First-principles data

compound  space group  case  functional  calculated VBM–CBM gap [eV]
TaW2B4  Immm  (100) surface, 7.7 Å film  HSE  0.00